Simulation summary

transition-state theory on HSE06-D3(BJ)//r2SCAN+rVV10 gives the reaction O-H* + O-Ta(OEt)4* → (O)2Ta(OEt)3* + EtOH (later ligand exchange; following O-H* + Ta(OEt)5 → O-Ta(OEt)4* + EtOH; the grafted Ta is bonded to one O and one OH of the surface) on amorphous SiO2 with 4.1 OH per nm² (1.45 nm² cell) (remark: r2SCAN+rVV10 missed its lab check on barriers; one patch of a glass that a learned potential made; the products lie above the transition state) a decadic logarithm of the unimolecular rate constant in s⁻¹ for barrier crossing at 100 °C of 9.5, a decadic logarithm of the unimolecular rate constant in s⁻¹ for barrier crossing at 200 °C of 10.3, a decadic logarithm of the unimolecular rate constant in s⁻¹ for barrier crossing at 300 °C of 10.8 and a decadic logarithm of the unimolecular rate constant in s⁻¹ for barrier crossing at 400 °C of 11.2.